First-principles data

Task: estimate the r2SCAN result for Na2BiCu4O8 (I4/mmm, #139).
Answer: formation energy -0.94 eV/atom

Task: estimate the HSE06+D3 result for Sb2TeSe2 (Pnma, #62).
Answer: formation energy -0.21 eV/atom

Q: What does r2SCAN+rVV10 give for Sr2GaAl (P6_3/mmc, #194)?
A: The mean energy of a set of vacancies is 1.87 eV.

Q: What does rev-vdW-DF2 give for PdPt2RhSe4I2F2 (Pm, #6)?
A: The energy above competing phases is 68 meV/atom and the states at Fermi level is 0.24 per eV per atom.

Task: estimate the r2SCAN result for LiTi2O2N (P6_3/mmc, #194).
Answer: formation energy -2.49 eV/atom

Q: What does rev-vdW-DF2 give for the (001) surface of Ta6RhS2 (I4/mmm)?
A: The work function is 4.23 eV.

Task: estimate the HSE06 result for Ag2ZrO3 (C2/m, #12).
Answer: calculated least direct gap 2.84 eV and calculated band gap with spin-orbit coupling 2.76 eV

Q: What does r2SCAN give for Co3PtAl4 (R-3m)?
A: The formation energy is -0.68 eV/atom.

Task: estimate the r2SCAN result for the (6 0 -1) surface of Ta2NbW5Os (C2/m, #12).
Answer: work function 4.52 eV

Task: estimate the r2SCAN result for Rb6Cu3Mn2TaSe4S8 (Fddd).
Answer: calculated band gap 0.54 eV

Task: estimate the the study of doping limits (r2SCAN, against HSE06's band edges) result for RbTlGaAlS4 (C2/c, #15).
Answer: n-type doping limit below the conduction-band bottom 0.90 eV

Q: What does r2SCAN+rVV10 give for Lu5Bi3S12 (P2_1/m, #11)?
A: The density is 6.28 g/cm³, the energy above competing phases is 87 meV/atom and the cohesive energy is 4.92 eV/atom.